1. TaNbN2 in P321: GGA-PBE (remark: doubtful: it includes the strain energy of another functional's geometry) energy of mixing from TaN and NbN in the P-62m structure -2.524 meV/atom